| Crystal | Symmetry | Theory | Remark | Volume [Å³/atom] |
|---|---|---|---|---|
| AgAuRe2O8 | I-4 | MACE-MPA-0+D3(BJ) (machine-learned potential) | doubtful: it relaxed to a cell whose proportions differ from the given one's by over 8% | 14.7 |
| Hf₂FeRh₅B₂ | P4/mbm | DFT-PBE | - | 13.4 |